Simulation summary

Formula; System; Functional; Remark; E_removal (easiest site found, any ligands from the surface) [eV]
Ge(111):Cl (1 ML Cl on the top Ge atoms) after adsorption of 0.8 O per nm²; removal of one surface atom as GeCl(g), 1.25 nm² supercell; r²SCAN+rVV10; "not checked against measurements; a rebuilt layer, which a real surface needn't reach; an upper bound"; 3.75
initially bare (100) surface of NbN after N→O exchange of 10.3 per nm²; removal of one surface atom as NO(g), 0.78 nm² supercell; rev-vdW-DF2//r²SCAN+rVV10; "not checked against measurements; a rebuilt layer, which a real surface needn't reach; an upper bound; r2SCAN+rVV10's magnetism here may be an artefact"; 9.43